{"formula": "BaLa₂MgO₅", "sg": "#71", "xc": "DFT-r2SCAN", "calculated minimum direct band gap [eV]": 3.28}